Computed values

crystal & case & functional & remark & ICOHP_avg,before of retained C–C back bonds for surface C that ends up bonded to 1 added H [eV] & post-modification mean ICOHP of surviving C-C back bonds at surface C bonded to 1 added H [eV] \\
\hline
diamond(111), with one H on each top C atom, after adsorbing 2.3 H per nm² & 0.88 nm² surface cell & r2SCAN+rVV10 & a rebuilt layer, which a real surface needn't reach; from a provisional projection & -10.73 & -10.56 \\